First-principles data

Task: estimate the HSE12s result for AlIr2ZrCa (space group I-4m2).
Answer: density of states within about 0.2 eV of the Fermi level 0.382 states/eV per atom, shear modulus (Hill average) 33.82 GPa, Young's modulus (Hill average) 93.33 GPa, elastic constant C11 150.8 GPa, elastic constant C12 112.4 GPa and elastic constant C13 108.6 GPa

Task: estimate the r2SCANh result for SnSi3 (space group P3m1) (-3% strain applied along the [0001] axis) (remark: doubtful).
Answer: calculated smallest direct gap 0.605 eV

Q: What does PET-MAD-S 1.6 (machine-learned potential) give for GaZnTiAl (space group Pmmm)?
A: The bulk modulus is 95 GPa.

Q: What does DFT (PBEsol) give for LiFeF4 (space group Cmmm) (+1.6% uniaxial strain along [100])?
A: The highest zone-centre vibration of the computed cell is 516.8 cm⁻¹, the largest spin moment on one atom is 3.924 μB, the energy relative to the unstrained cell is 1.278 meV/atom and the uniaxial stress, positive in tension is 2.289 GPa.

Task: estimate the r2SCAN+D3(BJ)-ATM+SOC result for CdRbCl3 (space group P63/mmc).
Answer: calculated band gap 4.2 eV

Q: What does DFT (r2SCAN) give for TlRbI2 (space group R3m)?
A: The volume is 47 Å³/atom.

Task: estimate the r2SCAN+rVV10 result for La4Sb2S3 (space group P-3m1).
Answer: electron effective mass 0.64 m_e

Q: What does DFT (r2SCAN) give for FeW (space group Cmmm)?
A: The density of states within about 0.2 eV of the Fermi level is 0.998 states/eV per atom.

Task: estimate the hybrid DFT (HSE06) result for cubic CaRbBr3.
Answer: density 3.261 g/cm³, mean distance to the nearest neighbour 3.091 Å, lattice constant a 5.708 Å and mean distance from the Br site to its 2 nearest neighbours 2.854 Å

Task: estimate the DFT (r2SCAN) result for PbZrO4 (space group Cmmm).
Answer: formation energy -2.4 eV/atom

Q: What does r2SCAN+D3(BJ)-ATM give for LaSrAsS (space group R3m)?
A: The electron effective mass is 0.36 m_e.

Q: What does MACE-MPA-0 (machine-learned potential) give for GaCd2AgO4 (space group I-42m)?
A: The elastic constant C44 is 29.11 GPa, the Poisson's ratio (Hill average) is 0.392, the longitudinal speed of sound in a polycrystal is 4.271 km/s, the transverse speed of sound in a polycrystal is 1.798 km/s and the elastic Debye temperature is 242.4 K.